First-principles data

crystal, space group, system, method, remark, result
a-InGaZnO₄ cooled at a rate of 3 × 10¹² K/s, -, "Zn atom (with a share of the trapped electrons; neighbours O at 2.06 and 2.08 Å; nearest metal Zn at 2.53 Å; 1.34 Å from the defect) at an O vacancy holding one H (charge -1; as H on metal; the missing O was bonded to 2 Ga and 2 Zn; nearest metals Zn at 1.3 Å, Zn at 1.6 Å, Ga at 2.3 Å, In at 2.8 Å and Ga at 3.2 Å)", LAK ΔSCF on r2SCAN geometries, "not checked against measurements; a learned potential made the glass; it may ionize in a larger cell; metals trap two of the electrons, and in HSE06 such forms are almost never as stable as charge +1; without the cell's charged background, about 0.2 eV higher per unit of positive charge", core-level Zn 2p binding-energy shift (relative to its element's mean in the defect-free film) 0.00 eV
bare TiN(100), -, "reaction Ru(C6H6)(chd) → Ru(chd)* + C6H6* (and then C6H6 leaves to the gas; Ru(C6H6)(chd) = (benzene)(1,3-cyclohexadiene)ruthenium), 1.16 nm² cell", rev-vdW-DF2//r2SCAN+rVV10, r2SCAN+rVV10 missed its lab check on barriers; a higher saddle may lie on the way; the adsorbed molecule has a nearly broken bond, activation barrier (from the adsorbed state) 0.21 eV
"In-Ga-Zn oxide (amorphous, 2:1:1 metal atomic ratio)", -, "In atom (neighbours O at 2.02, 2.10, 2.12, 2.14 and 2.17 Å; nearest metal Ga at 3.11 Å), defect-free, quenched sample 2", HSE06 ΔSCF on r2SCAN geometries, not checked against measurements; a learned potential made the glass, core-level In 3d binding-energy shift (relative to its element's mean in the defect-free film) -0.23 eV
4H-SiC, -, "Pt interstitial, in the lowest form on its migration path", PBEsol, not checked against measurements, lowest principal value of the elastic dipole (positive if it expands the crystal) (charge 0) 19.9 eV; middle principal value of the elastic dipole (positive if it expands the crystal) (charge 0) 28.0 eV; highest principal value of the elastic dipole (positive if it expands the crystal) (charge 0) 41.4 eV
"splitting of the silicon–oxygen bond in SiF₃-OB(OH)₃⁻, a molecular model of borosilicate glass, on reaction with H₃PO₄ in water", -, "3 further explicit waters, etchant at 1 mol/L, associative path", ωB97M-V/C-PCM//B3LYP-D4, this method missed its lab check, "Gibbs energy of the third intermediate relative to the separated reactants (adduct, 25 °C) -23.7 kJ/mol; Gibbs energy of the fourth intermediate relative to the separated reactants (adduct, 25 °C) 7.7 kJ/mol; Gibbs energy of the fifth transition state relative to the separated reactants (Si-O breaks, 25 °C) 1.0 kJ/mol; Gibbs energy of the product complex relative to the separated reactants (25 °C) -8.6 kJ/mol"
"In-Ga-Zn oxide (amorphous, 3:1:1 metal atomic ratio)", -, "In atom (bonded to 5 O; 2.71 Å from the defect) at an O vacancy (charge +2; the missing O was bonded to 3 In; nearest metals In at 2.2 Å, In at 2.2 Å, In at 2.7 Å, In at 3.4 Å and In at 3.6 Å)", r2SCAN, "such values missed their lab check, which had only other elements; a learned potential made the glass; includes a lasting rearrangement of the glass", quadrupole coupling C_Q of ¹¹⁵In -241 MHz; field-gradient asymmetry η 0.77
gas-phase reaction Si(CH3)3(OCH3) + SiH3OH → Si(CH3)3(OSiH3) + CH3OH, -, "second reactant: a molecular model of a lone silanol, in its smallest model; surface modeled: silica", PBE0-D3(BJ)//ωB97X-D3(BJ), not checked against measurements, reaction enthalpy at 298 K -19.1 kJ/mol
dissociation of adsorbed SiClI into SiCl* and I* on Si-terminated C54 TiSi₂(111), -, -, rev-vdW-DF2, -, Si-I distance in the transition state (breaking bond) 3.74 Å; magnitude of the transition state's imaginary frequency (rigid slab) 28 cm-1; net Bader charge on the adsorbate in the transition state -0.51 e; zero-point correction to the forward barrier -0.01 eV
"methylated amorphous SiO2 (a model of SiOCH), with 2.8 Si-CH3 and 1.4 OH per nm²", -, "RuO4 adsorbed on a full inhibitor layer of butylphosphonic acid (bound by BuPO3H2 + OH* → PC4H10O3* + H2O; 0.7 per nm²), 1.45 nm² cell, gas at 10 Pa", transition-state theory on ωB97M-V//r2SCAN+rVV10, not checked against measurements; one patch of a glass that a learned potential made; the slab may have a lower form; with estimated vibrations, "log10 of the equilibrium fractional coverage by the intact molecule, ignoring reactions (250 °C) -8.4"
MoCl₅ on bare C-type (bixbyite) Y₂O₃(111), -, "coverage 0.52 per nm², intact", r2SCAN+rVV10, "not checked against measurements; at best metastable, as a reacted form is lower in r2SCAN+rVV10", adsorption energy (negative if bound) -4.29 eV
near-interface Si dangling-bond defect backed by one N and two C at nitrided SiO₂ on 4H-SiC(112̄0), -, "0.6 Å into the 4H-SiC from interface 1, total charge 0, reaction: Si• + NH3 → Si-NH2 + H", RPBE, one path at one site in one model; the bonds that change differ from those named; not checked against measurements, forward barrier 1.34 eV; reverse barrier 0.01 eV; reaction energy (final less initial state) 1.33 eV
Al₃Sc, Pm3̄m, "Hf substituting for Sc at the (111) antiphase boundary, with a shift of 1/2[1-10]", r2SCAN, -, Bader charge of Hf (on the site nearest the fault plane) 0.69 e; distance from Hf to its nearest atom (on the site nearest the fault plane) 2.798 Å; Bader charge of Hf (far from the fault) 0.76 e; distance from Hf to its nearest atom (far from the fault) 2.89 Å; relaxation volume (far from the fault) -1.8 Å³